## amorphous SiO2 with 4.1×10¹⁴ OH/cm², bis(ethylcyclopentadienyl)ruthenium adsorbed on a full inhibitor layer of phenol (bound by phenol + OH* → C6H5O* + H2O; 4.1 per nm²), 1.45 nm² cell
transition-state theory on ωB97M-V//r2SCAN+rVV10 results
remark: not checked against measurements; one patch of a glass that a learned potential made; the slab has a lower form; with estimated vibrations
Arrhenius activation energy of molecular desorption (250 °C): 0.96 eV
log10 of the rate constant of molecular desorption in s⁻¹ (150 °C): 6.8
log10 of the rate constant of molecular desorption in s⁻¹ (250 °C): 9.0
log10 of the rate constant of molecular desorption in s⁻¹ (350 °C): 10.4

## bare amorphous HfO2, tetrakis(tert-butoxo)hafnium adsorbed, 1.19 nm² cell
transition-state theory on r2SCAN+rVV10 results
remark: crowded by its periodic images; one patch of a glass that a learned potential made
Arrhenius activation energy of molecular desorption (250 °C): 3.61 eV
log10 of the prefactor of molecular desorption in s⁻¹ (250 °C): 23.9
log10 of the rate constant of molecular desorption in s⁻¹ (150 °C): -19.1
log10 of the rate constant of molecular desorption in s⁻¹ (250 °C): -10.9
log10 of the rate constant of molecular desorption in s⁻¹ (350 °C): -5.3
log10 of the rate constant of molecular desorption in s⁻¹ (450 °C): -1.3

## bare ruthenium(0001), bis(ethylcyclopentadienyl)ruthenium adsorbed on a full inhibitor layer of p-toluidine (bound by toluidine → C7H8N* + ½ H2; 1.9 per nm²), 1.57 nm² cell
transition-state theory on r2SCAN+rVV10 results
remark: not checked against measurements; with estimated vibrations
Arrhenius activation energy of molecular desorption (250 °C): 0.77 eV
log10 of the prefactor of molecular desorption in s⁻¹ (250 °C): 18.2
log10 of the rate constant of molecular desorption in s⁻¹ (150 °C): 9.1
log10 of the rate constant of molecular desorption in s⁻¹ (250 °C): 10.8
log10 of the rate constant of molecular desorption in s⁻¹ (350 °C): 12.0

## 0.50 ML O/Mo(110) in the (2×1) phase (3-fold hollow sites), HfCl4 adsorbed on a full inhibitor layer of (dimethylamino)trimethylsilane (bound by SiMe3(NMe2) → SiC3H9* + C2H6N*; 1.1 per nm²), 1.82 nm² cell
transition-state theory on rev-vdW-DF2//r2SCAN+rVV10 results
remark: not checked against measurements; with estimated vibrations
Arrhenius activation energy of molecular desorption (250 °C): 0.97 eV
log10 of the rate constant of molecular desorption in s⁻¹ (150 °C): 5.8
log10 of the rate constant of molecular desorption in s⁻¹ (250 °C): 8.0
log10 of the rate constant of molecular desorption in s⁻¹ (350 °C): 9.5

## bare W(110), triisobutylaluminium adsorbed on a full inhibitor layer of (dimethylamino)trimethylsilane (bound by SiMe3(NMe2) → SiC5H14N* + ½ H2; 2.0 per nm²), 1.48 nm² cell
transition-state theory on r2SCAN+rVV10 results
remark: not checked against measurements; with estimated vibrations
Arrhenius activation energy of molecular desorption (250 °C): 0.73 eV
log10 of the prefactor of molecular desorption in s⁻¹ (250 °C): 19.4
log10 of the rate constant of molecular desorption in s⁻¹ (150 °C): 10.7
log10 of the rate constant of molecular desorption in s⁻¹ (250 °C): 12.4

## bare Cu(110), MoCl5 adsorbed, 1.08 nm² cell
transition-state theory on optB88-vdW//r2SCAN+rVV10 results
remark: not checked against measurements
Arrhenius activation energy of molecular desorption (250 °C): 3.76 eV
log10 of the rate constant of molecular desorption in s⁻¹ (150 °C): -26.7
log10 of the rate constant of molecular desorption in s⁻¹ (250 °C): -18.1
log10 of the rate constant of molecular desorption in s⁻¹ (350 °C): -12.3
log10 of the rate constant of molecular desorption in s⁻¹ (450 °C): -8.2

## pristine TiN(100), tris(methylcyclopentadienyl)yttrium adsorbed on a full inhibitor layer of butanethiol (bound by BuSH → C4H9S* + ½ H2; 5.6 per nm²), less one molecule per cell,, 1.78 nm² cell
transition-state theory on r2SCAN+rVV10 results
remark: not checked against measurements; its electronic state is in doubt; the reference layer relaxed to a lower form; with estimated vibrations
Arrhenius activation energy of molecular desorption (250 °C): 0.55 eV
log10 of the prefactor of molecular desorption in s⁻¹ (250 °C): 18.2
log10 of the rate constant of molecular desorption in s⁻¹ (150 °C): 11.7
log10 of the rate constant of molecular desorption in s⁻¹ (250 °C): 12.9

## amorphous Al2O3 with a surface F density of 7.2 nm⁻², tetrakis(tert-butoxo)hafnium adsorbed, 2.22 nm² cell
transition-state theory on r2SCAN+rVV10 results
remark: not checked against measurements; includes a rearrangement of the surface; one patch of a glass that a learned potential made; the slab has a lower form
Arrhenius activation energy of molecular desorption (250 °C): 2.65 eV
log10 of the prefactor of molecular desorption in s⁻¹ (250 °C): 23.6
log10 of the rate constant of molecular desorption in s⁻¹ (150 °C): -7.9
log10 of the rate constant of molecular desorption in s⁻¹ (250 °C): -1.9
log10 of the rate constant of molecular desorption in s⁻¹ (350 °C): 2.2
log10 of the rate constant of molecular desorption in s⁻¹ (450 °C): 5.2

## bare cubic TaN(100), distorted, MoO2Cl2 adsorbed on a full inhibitor layer of pyridine (bound by pyridine → C5H4N* + ½ H2; 5.2 per nm²), 1.54 nm² cell
transition-state theory on optB88-vdW//r2SCAN+rVV10 results
remark: not checked against measurements; the adsorbed precursor is ionized, so this holds only at about one per cell; the ideal slab's distortion is peculiar to this cell; the reference layer relaxed to a lower form; with estimated vibrations
Arrhenius activation energy of molecular desorption (400 °C): 1.07 eV
log10 of the rate constant of molecular desorption in s⁻¹ (250 °C): 6.1
log10 of the rate constant of molecular desorption in s⁻¹ (400 °C): 8.4
log10 of the rate constant of molecular desorption in s⁻¹ (550 °C): 9.9